Compound; Symmetry; Functional; N(E_F) [per eV per atom]
CaMnFeAs2; I-4m2; r2SCAN; 0.14
Ni3Fe3P2; C2; r2SCAN; 0.44
PtPd6V2; C2/m; r2SCAN; 0.87
ZnPt2V; P4/mmm; r2SCAN; 0.36
Ga2Zn2CaBa; P-3m1; r2SCAN; 0.37
Ni2ZnGe; P4/mmm; r2SCAN; 0.43
Al5Ca3; Cmcm; r2SCAN; 0.28
Hf6CoAl2; P-62m; r2SCAN; 1.02